| compound | space group | system | functional | remark | result |
|---|---|---|---|---|---|
| clean Ge(001)-2×1 with −3.0% in-plane biaxial strain | - | neutral Se atom on Ge's site, in-plane supercell area 1.20 nm² | HSE06-D3(BJ)//r2SCAN+rVV10 | r2SCAN+rVV10 missed its lab check; includes a rearrangement of the surface; its electronic state is in doubt; may include the trapping of the dopant's carrier | segregation energy from layer 9 to layer 4 (beneath a dimer row), negative if favorable -1.10 eV |
| rutile TiO2 | P42/mnm | Ni on Ti's site, charge +1, spin 1/2, about C1 symmetry, nucleus: O with 1 Ni at 1.88 Å and 2 Ti at 1.90 to 2.07 Å, 2.62 Å from the atom with the most spin | r2SCAN on HSE06 geometries | this charge is never the stable one; the ground state is unsure | ¹⁷O quadrupole coupling constant -6.88 MHz; Voronoi spin population of the atom 0.020 electrons |
| In$_{2}$O$_{3}$ in non-crystalline form | - | reaction In-O + H2 → In-H + H-O of one molecule with one In-O bond, at one 2.11 Å bond chosen for a low-lying TS, where the attacked In has 5 O neighbors and the leaving O has 4 In, at 105°, 109° and 121° to the bond | r2SCAN+rVV10 | a learned potential made the glass; other bonds change too; reducing the cations instead may be far more favourable; the molecule falls apart with no barrier; the attacked bond doesn't fully break | ZPE correction to the reaction energy (from the gas-phase molecule and pristine glass) 0.24 eV |
| clean monoclinic ZrO$_{2}$($\bar{1}$11) slab | - | surface Zr atom (bonded to 6 O, and to Cl of the adsorbate; 1.3 Å below the adsorbate-free surface's top heavy atom; one of 3 alike) beside reacted SiMe2Cl2 (split into C2H6ClSi (on O and Zr) and Cl (on Zr)), areal coverage of 0.75 per square nanometer | HSE06 ΔSCF on r2SCAN+rVV10 geometries | its lab check passed, but had no case like this; other products may be lower; less sure for a transition metal in a compound | E$_{B}$(Zr 3d5/2) − E$_{B}$(substrate Zr 3d5/2) 0.08 eV |
| the gas-phase dissociative electron attachment e⁻ + triaz → (CH3)2CHNN⁻ (as loosely held pieces) + NiPr | - | parent molecule: the neutral radical of the 1,3-diisopropyltriazenido ligand | CCSD(T)//ωB97X-D3(BJ) | not checked against measurements | thermochemical threshold at 0 K 0.93 eV |
| β-Si$_{3}$N$_{4}$(0001) with surface densities of 6.0 nm⁻² for NH$_{2}$ and 6.0 nm⁻² for NH | - | band of the Si-N stretch of NH2 bonded to Si (mixed with the motion of the slab's own bonds; one mode per cell) at the reacting site after the step N-HfCl3* + N2H4 → N-HfCl2(NHNH2)* + HCl (earlier: HfCl4 binds at N-H and loses Cl as HCl), 1.5 nm² per periodic cell | rev-vdW-DF2 | the product may have lower forms | mean length of the bonds involved in the stretch 1.717 Å |
| dissociation of adsorbed CH$_{2}$CHCH$_{2}$ into adsorbed CH$_{2}$CHCH and H on Al/Ir-terminated IrAl(110) with 3.9 preadsorbed Al atoms per nm² | - | slab cell with a surface area of 1.02 nm² | harmonic transition-state theory on rev-vdW-DF2 | this method missed its lab check on clean surfaces' barriers; the barrier may be too high, as the path starts above the reactants' lowest state | log10 of the forward rate constant in s⁻¹ at 200 °C 2.6; log10 of the forward rate constant in s⁻¹ at 300 °C 4.4; log10 of the forward rate constant in s⁻¹ at 400 °C 5.6; lg(k$_{rev}$/s⁻¹) at 300 °C, site-normalised, unit coverages 1.5 |
| saddle point for the gas-phase Si(CH$_{3}$)$_{4}$ + CH$_{3}$OH → Si(CH$_{3}$)$_{3}$(OCH$_{3}$) + CH$_{4}$ protonolysis reaction | - | singlet pathway | ωB97X-D3(BJ) | - | absolute value of the imaginary frequency 805 cm-1; Hirshfeld partial charge summed over the first reactant's atoms -0.14 e |
| bare MgO(100) | - | surface Mg atom (bonded to 5 O, and to Si of the adsorbate; 0.1 Å above the adsorbate-free surface's top heavy atom) beside the adsorbed product of the step Si2Cl6 → SiCl3* + SiCl3* (SiCl3 = trichlorosilyl), coverage 0.71 per nm² | r2SCAN on r2SCAN+rVV10 geometries | the product may have lower forms | ground-state q$_{Bader}$(Mg) 1.67 e; final-state partial charge on Mg from Bader analysis, including the charge of the core hole 2.17 e |
| Hf at the coincidence interface of Mo(110) with Ta-terminated WC-type TaN(0001) | - | one solute atom per 1.05 nm², matched at 15:14 surface cells, rotated by 0.4°, TaN strained by 1.4% and -0.7% | r2SCAN | not checked against measurements; an idealized interface, with no sites tried inside the TaN; the host has moments that may be an artifact | free-surface segregation energy of a solute from a substitutional site in bulk Mo to the TaN fracture surface (negative if bound) 0.56 eV |
| a-In-Ga-O (In:Ga = 1:5) containing an Cl_i defect | - | E$_{F}$ − E$_{CBM}$ = 0, Δμ = 0 with respect to ½Cl$_{2}$ | DD-PBE0 | a learned potential made the glass; not checked against measurements | std. dev. of formation energy over sites, q = -1 0.44 eV |
| hydroxylated monoclinic HfO$_{2}$(001) surface (7.6 bridging OH/nm²) | - | C atom (in C8H26N4Zr; bonded to 3 H and N; one of 8 alike) of reacted Zr(NMe2)4 (turned into C8H26N4Zr (with H2 from the slab, on O)), areal coverage of 0.95 per square nanometer | r2SCAN ΔSCF on r2SCAN+rVV10 geometries | not checked against measurements; other products may be lower | ΔE$_{B}$ C 1s relative to Zr(NMe2)4 in the gas phase, C with 3 H and N neighbours, averaged over 8 atoms 0.39 eV; initial-state part of the C 1s shift (relative to C bonded to 3 H and N in gaseous Zr(NMe2)4, a mean over 8 such atoms) 1.18 eV; final-state effect on the C 1s BE shift relative to C bonded to 3 H and N in gaseous Zr(NMe2)4, an average over 8 such atoms -0.79 eV |
| AlN:Y (8.33 cat%), layered hexagonal structure with the layers fixed flat | - | in-plane lattice fixed to that of wurtzite (0001) at +1% biaxial strain, one Al$_{44}$Y$_{4}$N$_{48}$ special quasirandom structure | LDA | not checked against measurements | energy relative to the wurtzite film 302.1 meV per formula unit |
| bare ZnO(10$\bar{1}$0) in the wurtzite structure | - | ordered monolayer of the phosphonic acid C12H24F3O3P (R-PO(OH)2 → RPO3H* + H*, R = 12,12,12-trifluorododecyl, H* on a surface anion), packing density 3.98 molecules/nm², 2 per supercell | r2SCAN+rVV10 on rev-vdW-DF2 geometries | not checked against measurements; protons moved, so the layer isn't quite the equation's product | reaction energy per molecule relative to the uncoated surface and gas-phase molecules (negative = favorable) -4.11 eV |
| gas-phase protolysis MoH2(EtCp)2 + CH3OH → MoH2(CH3O)(EtCp) + EtCpH | - | EtCpH: 1-ethylcyclopentadiene | ωB97M-V//ωB97X-D3(BJ) | this method missed its lab check on transition metals' reaction enthalpies | Δ$_{r}$H(298 K) 145.2 kJ/mol; reaction Gibbs energy Δ$_{r}$G at 100 °C and 1 bar 128.2 kJ/mol; reaction Gibbs energy Δ$_{r}$G at 200 °C and 1 bar 124.0 kJ/mol; reaction Gibbs energy Δ$_{r}$G at 300 °C and 1 bar 119.9 kJ/mol; reaction Gibbs energy Δ$_{r}$G at 400 °C and 1 bar 115.9 kJ/mol |
| non-crystalline Ga-Zn oxide of metal composition Ga:Zn = 5:1 | - | Ga atom (bonded to 6 O; to 5 O without the defect; 3.97 Å from the defect) at interstitial H (charge -1; as a hydroxyl; nearest metals Ga at 2.4 Å, Ga at 2.5 Å, Ga at 2.5 Å, Ga at 2.6 Å and Zn at 2.6 Å) | r2SCAN | not checked against measurements; a learned potential made the glass; metals trap two of the electrons; includes a lasting rearrangement of the glass; without the cell's charged background, about 0.2 eV higher per unit of positive charge; with the core hole its sign may differ | Ga 1s binding energy shift without final-state effects, relative to the Ga average in the defect-free film -0.07 eV; initial-state Ga 1s core-level shift (CLS) from the same atom's binding energy in the pristine structure -0.19 eV |
| alpha-tellurium(IV) oxide | - | platinum incorporated on the tellurium sublattice | G0W0 from r2SCAN + r2SCAN relaxation energies | not converged with the cell's size; spin-orbit coupling matters here, and is left out; less sure for a partly filled d or f shell; the carriers may be the host's own; a charge may not be stable; the host's gap may be too narrow; not checked against measurements | (-2/-4) transition level above the valence band 3.68 eV |
| zinc-blende gallium monophosphide | - | antimony incorporated on the gallium sublattice, charge -1, spin 1/2, about C3v symmetry, nucleus: P with 4 Ga at 2.36 to 2.37 Å, 3.85 Å from the atom with the most spin, mean of 3 alike | DD-PBE0 on HSE06 geometries | the isotropic part lacks core polarization | ³¹P isotropic hyperfine interaction a$_{iso}$ 55.9 MHz; axial hyperfine parameter b of phosphorus-31 (with A∥ = a + 2b) 1.86 MHz |
| bixbyite yttrium sesquioxide | - | calcium incorporated on the yttrium sublattice neighboring nitrogen incorporated on the oxygen sublattice, charge +3, C1 symmetry, local vibrational mode: the 3rd highest of 3, mostly of atoms other than the defect's N | HSE06 at r2SCAN's lattice | its lab check passed, but had no case like this | harmonic vibrational frequency 717 cm-1 |
| amorphous 3:1:1 indium-gallium-zinc oxide | - | O atom (neighbours Ga at 1.82 Å (which has 4 O), Zn at 1.97 Å (4 O), In at 2.11 Å (5 O)), pristine, quenched model 7 | r2SCAN ΔSCF | not checked against measurements; a learned potential made the glass | O 1s core-level binding energy shift relative to the O average in the defect-free film 0.18 eV |
| SiO$_{2}$(101) (α-cristobalite, 4.9 single silanols/nm²) | - | band of the bend of OH bonded to Si (the lower in wavenumber of 2 such; one mode per cell) at the reacting site after the step O-H* + SiMe3(NC4H8) → O-SiMe2(NC4H8)* + CH4, 1.6 nm² per periodic cell | PBEsol | not checked against measurements; the product may have lower forms; rough, from few k-points | I$_{IR}$ per cell (in-plane, x + y) 7.6 km/mol |
| wurtzite aluminium nitride | - | gold incorporated on the aluminum sublattice, charge +1, spin 3/2, about C3v symmetry, nucleus: Al with 4 N at 1.88 to 1.89 Å, 3.14 Å from the atom with the most spin, mean of 3 alike | PBEsol on HSE06 geometries | - | aluminum-27 nuclear quadrupole coupling eQV_zz/h 3.45 MHz; Voronoi spin population of the atom 0.007 electrons |
| CuCl surface with (110) orientation | - | ligand transfer Cl* + BBr3 → Br* + BClBr2, which hands Br to a top Cu atom (originally bonded to 3 Cl), 1.60 nm² slab cell | transition-state theory on rev-vdW-DF2//r2SCAN+rVV10 | r2SCAN+rVV10 missed its lab check on barriers; the whole slab distorted, so it may not be the real surface | log10 of the pseudo-first-order rate constant in s⁻¹ per free site, from the gas at 1 Torr and 150 °C -0.6; log10 of the pseudo-first-order rate constant in s⁻¹ per free site, from the gas at 1 Torr and 250 °C -0.4; log10 of the pseudo-first-order rate constant in s⁻¹ per free site, from the gas at 1 Torr and 350 °C -0.3; log10 k (k in s⁻¹) at 150 °C, starting from the adsorbed state 6.3; log10 k (k in s⁻¹) at 250 °C, starting from the adsorbed state 7.3; log10 k (k in s⁻¹) at 350 °C, starting from the adsorbed state 8.0 |
| HI* → H* + I* on CO-precovered Ru(0001) (9.8 CO/nm²) | - | slab cell with a surface area of 1.02 nm² | harmonic transition-state theory on RPBE//rev-vdW-DF2 | any barrier to entering the layer is left out; the saddle is mainly another motion than the bond's breaking | log₁₀ of the reaction probability per gas-surface collision at 300 °C, without blocking by the layer -8.2 |